DFT results

r²SCAN ΔSCF on r²SCAN+rVV10 geometries predicts that a Mo atom (bonded to O and 4 Cl) of intact adsorbed MoOCl4 on Si(100)-(2×1) with the dangling bond of every dimer atom saturated by one H (0.85 nm⁻² coverage) (remark: not checked against measurements; partly dissociated, with a bond stretched by over 18%; at best metastable, as a reacted form is lower; a bond of the surface opens; about the mean of a spin-split line; less sure for a transition metal in a compound) has an initial-state part of the Mo 3d5/2 shift (relative to Mo bonded to O and 4 Cl in gaseous MoOCl4) of -3.42 eV.